{"formula": "InGaZnO4 in the amorphous state", "case": "Zn atom (bonded to 4 O; 3.04 Å from the defect) at interstitial H (charge -1; as H on metal; nearest metals Zn at 1.6 Å, Zn at 1.7 Å, Zn at 3.0 Å, Ga at 3.1 Å and Zn at 3.2 Å)", "xc": "r²SCAN", "remark": "such values missed their lab check; a learned potential made the glass; usually not the lowest form at this charge", "⁶⁷Zn NMR quadrupolar coupling parameter C_Q [MHz]": 32.1, "η (EFG)": 0.26}
{"formula": "a-In–Ga–Zn–O with cation ratio In:Ga:Zn = 5:1:3", "case": "Zn atom (bonded to 4 O; 3.32 Å from the defect) at an O vacancy holding two H (charge 0; as two H on metals; the missing O was bonded to 3 In and 1 Ga; nearest metals Ga at 1.9 Å, In at 2.3 Å, In at 2.3 Å, In at 2.4 Å and In at 3.5 Å)", "xc": "HSE06 on r2SCAN geometries", "remark": "such values missed their lab check; a learned potential made the glass", "⁶⁷Zn NMR quadrupolar coupling parameter C_Q [MHz]": 30.6}
{"formula": "amorphous Ga-Zn oxide (Ga:Zn = 2:1)", "case": "Zn atom (bonded to 5 O; 2.55 Å from the defect) at interstitial H (charge +1; as a hydroxyl; nearest metals Ga at 2.4 Å, Zn at 2.5 Å, Zn at 2.5 Å, Ga at 2.7 Å and Ga at 2.8 Å)", "xc": "HSE06 on r2SCAN geometries", "remark": "such values missed their lab check; a learned potential made the glass", "⁶⁷Zn NMR quadrupolar coupling parameter C_Q [MHz]": -27.8}
{"formula": "a-In-Zn-O (cation ratio In:Zn = 1:3)", "case": "Zn atom (bonded to 4 O; 2.33 Å from the defect) at interstitial H (charge +1; as a hydroxyl; nearest metals Zn at 2.3 Å, In at 2.7 Å, Zn at 2.7 Å, Zn at 2.8 Å and In at 2.8 Å)", "xc": "HSE06 on r2SCAN geometries", "remark": "such values missed their lab check; a learned potential made the glass", "⁶⁷Zn NMR quadrupolar coupling parameter C_Q [MHz]": 27.9}
{"formula": "a-In-Zn-O (cation ratio In:Zn = 1:5)", "case": "Zn atom (bonded to 4 O at 1.93 to 2.01 Å), defect-free, quenched sample 2", "xc": "r2SCAN with semicore states", "remark": "such values missed their lab check; a learned potential made the glass; the sign means little, as η is near 1", "⁶⁷Zn NMR quadrupolar coupling parameter C_Q [MHz]": -15.7}
{"formula": "a-In–Ga–Zn–O with cation ratio In:Ga:Zn = 5:1:6", "case": "Zn atom (bonded to 3 O at 1.88 to 1.93 Å), defect-free, quenched sample 1", "xc": "r2SCAN with semicore states", "remark": "such values missed their lab check; a learned potential made the glass", "⁶⁷Zn NMR quadrupolar coupling parameter C_Q [MHz]": 53.4}
{"formula": "amorphous In-Ga-Zn oxide (In:Ga:Zn = 2:1:1)", "case": "Zn atom (bonded to 4 O; 3.86 Å from the defect) at interstitial H (charge -1; as H on metal; nearest metals Ga at 1.6 Å, Zn at 2.4 Å, In at 2.7 Å, In at 3.3 Å and In at 3.3 Å)", "xc": "LAK on r2SCAN geometries", "remark": "such values missed their lab check; a learned potential made the glass; usually not the lowest form at this charge", "⁶⁷Zn NMR quadrupolar coupling parameter C_Q [MHz]": 28.5}
{"formula": "amorphous Ga-Zn oxide (Ga:Zn = 1:2)", "case": "Zn atom (bonded to 5 O at 1.88 to 2.42 Å), defect-free, quenched sample 1", "xc": "HSE06 on r2SCAN geometries", "remark": "such values missed their lab check; a learned potential made the glass", "⁶⁷Zn NMR quadrupolar coupling parameter C_Q [MHz]": -33.8}
{"formula": "amorphous In-Ga-Zn oxide (In:Ga:Zn = 2:1:3)", "case": "Zn atom (bonded to 4 O at 1.96 to 2.05 Å) (the lower in coupling of 2 such), defect-free, quenched sample 2", "xc": "HSE06 on r2SCAN geometries", "remark": "such values missed their lab check; a learned potential made the glass", "⁶⁷Zn NMR quadrupolar coupling parameter C_Q [MHz]": -19.6}
{"formula": "a-In–Ga–Zn–O with cation ratio In:Ga:Zn = 4:2:3", "case": "Zn atom (bonded to 4 O at 1.92 to 2.11 Å), defect-free, quenched sample 4", "xc": "r2SCAN with semicore states", "remark": "such values missed their lab check; a learned potential made the glass", "⁶⁷Zn NMR quadrupolar coupling parameter C_Q [MHz]": -25.4}
{"formula": "a-In-Zn-O (cation ratio In:Zn = 1:2)", "case": "Zn atom (bonded to 4 O; 3.13 Å from the defect) at an O vacancy (charge +2; the missing O was bonded to 4 In; nearest metals In at 2.1 Å, In at 2.2 Å, In at 2.4 Å, In at 2.8 Å and Zn at 3.0 Å)", "xc": "HSE06 on r2SCAN geometries", "remark": "such values missed their lab check; a learned potential made the glass; includes a lasting rearrangement of the glass; the sign means little, as η is near 1", "⁶⁷Zn NMR quadrupolar coupling parameter C_Q [MHz]": -12.8}
{"formula": "a-In–Ga–Zn–O with cation ratio In:Ga:Zn = 3:1:2", "case": "Zn atom (bonded to 4 O; 3.40 Å from the defect) at an O vacancy (charge 0; the missing O was bonded to 1 In and 3 Zn; nearest metals In at 1.7 Å, Zn at 2.0 Å, Zn at 2.3 Å, Zn at 2.5 Å and Zn at 3.4 Å)", "xc": "r²SCAN", "remark": "such values missed their lab check; a learned potential made the glass; it may ionize in a larger cell", "⁶⁷Zn NMR quadrupolar coupling parameter C_Q [MHz]": 26.2, "η (EFG)": 0.24}